Sr2ScS3F (I4mm), 1.5 GPa by revPBE → calculated minimum direct band gap 1.828 eV